Simulation summary

ordered Ta₂.₅Nb₀.₅S₄ in Pm, #6, P = 3 GPa by DFT (PBEsol) → theoretical band gap 0.00 eV
AlIrZrBe in P4̄2m, #111 by DFT-LDA (remark: doubtful: it includes the strain energy of another functional's geometry) → energy relative to the F-43m order 116.7 meV/atom
Ca2AuP in R3m by WC → mean electron mass 0.46 electron masses
PtPd₃Ta₄ in Fmm2, #42 by TPSS (remark: doubtful: it includes the strain energy of another functional's geometry) → energy of formation -0.34 eV per atom
Y2CoNi4Si3 in P-4m2, +1% uniaxial strain along [100] by SOGGA → volume 14.3 Å³ per atom
ZnPt₂ in Fd3̄m, #227 by DFT (PBEsol) → lowest optical phonon at the zone centre (negative if imaginary) -92.74 cm⁻¹
WAlInO₆ in P3̄1c, #163, (112̄0)-plane biaxial strain: +2.4% by DFT (PBEsol) → mean electron mass 0.87 electron masses
C₇H₅Br₂NO₂ in P1̄, #2, +3% strain along [001], no Poisson relaxation by HSE06+D3(BJ) (remark: doubtful) → mean electron mass 5.36 electron masses
Ti₂WMo₃C₆ in P3̄m1, #164 by r2SCAN meta-GGA → theoretical band gap 0.00 eV
Cu₂ZnO₃ in Cmmm, #65 by WC → theoretical band gap 0.00 eV
Al₂GaLa₂Ge in P6̄m2, #187 by PET-MAD-S 1.6 (machine-learned potential) → lowest optical phonon at the zone centre (negative if imaginary) -50.48 cm⁻¹
CdPbSe₂ in P6₃mc, #186, -1.5% uniaxial strain parallel to [112̄0] by r2SCAN meta-GGA → mean transverse strain 0.505 %